Calculated properties

alpha-Al₂O₃ in R-3c, N interstitial, charge -1, C1 symmetry, local vibrational mode: the highest of 2, mainly a stretch of O-N; DFT (r2SCAN) (remark: its lab check passed, but had no case like this); harmonic vibrational frequency: 1033 cm⁻¹; localised-mode wavenumber in the harmonic approximation for ¹⁵N rather than ¹⁴N on the defect's N site: 1020 cm⁻¹; ω_harm (¹⁶O→¹⁸O, one O at 1.49 Å from defect N): 1004 cm⁻¹
gaseous Ni(CO)3(SMe2)⁺, doublet, cation of: tricarbonyl(dimethyl sulfide)nickel; ωB97X-D3(BJ); maximum Hirshfeld spin population on a single CO ligand: 0.03; Hirshfeld spin population on the dimethyl sulfide ligand: 0.06
beta-Si₃N₄, P dopant on a Si site, spin-polarized, total moment 0 μB at charge state -1 and 1 μB at charge state -2; hybrid DFT (HSE06) (remark: it has rearranged away from the named sites; one charge is never the lowest (negative U)); transition level ε(-/2-) measured from the VBM: 5.27 eV; transition level ε(-/2-) measured down from the CBM: 0.50 eV
reaction MoCp(CO)(NO)* → MoCp(CO)* + NO* on Mo(110); harmonic transition-state theory on rev-vdW-DF2 (remark: this method missed its lab check on barriers; close to its periodic image, so may depend on the cell's size; an earlier saddle may be higher); common logarithm of the rate constant of the back reaction in s⁻¹ per site, at 300 °C and unit coverages: 8.2
densified vitreous SiO₂, one CO molecule, bottleneck of one cell, ring = 8 Si + 8 O, d(bottleneck center–nearest atom) = 1.67 Å in the unperturbed host, guest–host d_min = 2.42 Å for C···O; r2SCAN+rVV10 (remark: not checked against measurements; the glass is a bond-switching model); percolation barrier for permeation through the glass, measured from the free gas: 1.62 eV; diffusion barrier (highest point on the lowest-barrier path through the glass, relative to the lowest-energy site): 1.83 eV; ZPE-corrected minus uncorrected permeation barrier: 0.06 eV
rearranged OH-bearing amorphous InGaZnO₄ slab with 5.2 Cl atoms per nm² in place of OH, reaction OH(surface) + HCl(g) → Cl(surface) + H2O(g), in-plane supercell area: 1.16 nm2; RPBE//r2SCAN+rVV10 (remark: not checked against measurements; a rebuilt layer, which a real surface needn't reach; one patch of a glass that a learned potential made); coverage-averaged reaction energy, 0 → this coverage: -0.45 eV; ΔE_r averaged over the coverage interval starting at 3.4 nm⁻² and ending at this coverage: -0.07 eV
AlH(CH₃)Cl on the mixed aluminum/iridium-terminated IrAl (110) surface; optB88-vdW//rev-vdW-DF2 (remark: the same calculation in rev-vdW-DF2 missed its lab check; a bond is so stretched that an adsorbate may be little more than its pieces); E_ads (negative if bound): -2.97 eV; formation energy taking Al(s), CH₄(g), HCl(g) and H₂(g) as the reference states: -3.21 eV
alpha-As2Te3 in C2/m, Sb on Te's site, on the 4i site with 3 As neighbours at a mean 2.82 Å; r2SCAN+rVV10; shortest Sb–As separation, defect charge +1: 2.70 Å; displacement of Sb from the lattice site in charge state +1: 0.53 Å; shortest Sb–As separation, defect charge -1: 2.67 Å; displacement of Sb from the lattice site in charge state -1: 0.10 Å